{"compound": "Cu2GeSb2", "space_group": "I-42d", "method": "r²SCAN", "heat of formation [eV per atom]": 0.27}
{"compound": "Al4N3P", "space_group": "Cm", "method": "r²SCAN", "heat of formation [eV per atom]": -1.15}
{"compound": "Zr3Rh4Ni", "space_group": "P4/mmm", "method": "PET-OMat-S (machine-learned potential)", "heat of formation [eV per atom]": -0.62}
{"compound": "CH7Ga3O", "space_group": "P-1", "method": "MS-B86bl", "remark": "doubtful: it includes the strain energy of another functional's geometry", "heat of formation [eV per atom]": 0.15}
{"compound": "NaCl-type tin(II) sulfide", "experiment": "SnS (orthorhombic, Pnma): formation enthalpy = -101 kJ/mol", "method": "LDA", "heat of formation [eV per atom]": -0.53}
{"compound": "Fe2Ni9Pb", "space_group": "P4/mmm", "method": "MACE-MPA-0 (machine-learned potential)", "heat of formation [eV per atom]": 0.01}
{"compound": "Cs3RhF6", "space_group": "R-3", "method": "PET-MAD-S 1.6 (machine-learned potential)", "heat of formation [eV per atom]": -2.62}
{"compound": "CaZrO3", "space_group": "Amm2", "experiment": "CaZrO3 (Pnma): formation enthalpy = -1766.9 kJ/mol, or -3.6625 eV/atom (298 K)", "method": "PBEsol", "heat of formation [eV per atom]": -3.27}
{"compound": "TiPt2Si6", "space_group": "P-3m1", "method": "LDA", "remark": "doubtful: it includes the strain energy of another functional's geometry", "heat of formation [eV per atom]": -0.40}
{"compound": "Na2Cd2PSb", "space_group": "R3m", "method": "PET-OMat-S (machine-learned potential)", "heat of formation [eV per atom]": -0.28}
{"compound": "Zr6FeSb2", "space_group": "P-62m", "method": "AM05", "remark": "doubtful: it includes the strain energy of another functional's geometry", "heat of formation [eV per atom]": -0.57}
{"compound": "Y2Ag2In3", "space_group": "C2/m", "method": "HSE06", "heat of formation [eV per atom]": -0.43}
{"compound": "Hf2V7C6", "space_group": "P1", "method": "r²SCAN", "heat of formation [eV per atom]": -0.64}
{"compound": "AsS2", "space_group": "C2/m", "method": "RPA@r2SCAN", "remark": "doubtful: it includes the strain energy of another functional's geometry", "heat of formation [eV per atom]": -0.15}
{"compound": "Y2AuCu", "space_group": "Fm-3m", "method": "SCAN+rVV10", "heat of formation [eV per atom]": -0.74}
{"compound": "Hf2Zr2CN3", "space_group": "R-3m", "method": "r²SCAN", "heat of formation [eV per atom]": -1.80}
{"compound": "Ni2Si3", "space_group": "P-4c2", "method": "PBEsol", "heat of formation [eV per atom]": -0.28}
{"compound": "HfTi3MoS10", "space_group": "P3m1", "method": "r2SCAN+rVV10", "remark": "doubtful: it includes the strain energy of another functional's geometry", "heat of formation [eV per atom]": -1.45}
{"compound": "VIr2Zn", "space_group": "P4/mmm", "method": "RPA@r2SCAN", "remark": "doubtful: it includes the strain energy of another functional's geometry", "heat of formation [eV per atom]": -0.43}
{"compound": "Ca2LaLuCu2Se6", "space_group": "Pm", "method": "r²SCAN", "heat of formation [eV per atom]": -1.71}
{"compound": "InAg2Sb", "space_group": "P4/mmm", "method": "LDA", "heat of formation [eV per atom]": 0.24}
{"compound": "BaLi2GeS4", "space_group": "P-42c", "method": "LDA", "remark": "doubtful: it includes the strain energy of another functional's geometry", "heat of formation [eV per atom]": -1.21}
{"compound": "PtCu6Ge", "space_group": "P-6m2", "method": "r²SCAN", "heat of formation [eV per atom]": -0.07}
{"compound": "Ta2Pd2GeSi", "space_group": "Pmc21", "method": "r2SCAN+rVV10", "heat of formation [eV per atom]": -0.54}
{"compound": "PbCdSn2Se4", "space_group": "Cccm", "method": "PBEsol", "heat of formation [eV per atom]": -0.46}
{"compound": "CsYCl2Br2", "space_group": "R3m", "method": "r²SCAN", "heat of formation [eV per atom]": -2.31}
{"compound": "IrNiAg3Ru2", "space_group": "Cm", "method": "HSE06", "heat of formation [eV per atom]": 0.44}
{"compound": "NaAc2OsSe6", "space_group": "Fm-3m", "method": "LDA", "heat of formation [eV per atom]": -0.91}
{"compound": "Ti5Ni6Cu", "space_group": "Immm", "method": "MACE-MPA-0 (machine-learned potential)", "heat of formation [eV per atom]": -0.34}
{"compound": "Fe2Ni9Sn", "space_group": "P4/mmm", "method": "HSE06", "remark": "doubtful: it includes the strain energy of another functional's geometry", "heat of formation [eV per atom]": -0.21}
{"compound": "Nb2WHfO8", "space_group": "Cmmm", "method": "r²SCAN", "heat of formation [eV per atom]": -2.74}
{"compound": "La2FeHgO6", "space_group": "R3", "system": "ordered R3 structure with 43% unlike-atom pairs", "method": "r²SCAN", "heat of formation [eV per atom]": -2.30}